According to DFT (r2SCAN), a neutral hafnium-on-vanadium antisite defect (site 1 of 4) in W₃V₈Hf (P3m1) (supercell of 36 atoms) has a density of states within about 0.4 eV of the Fermi level of 0.670 states/eV per atom.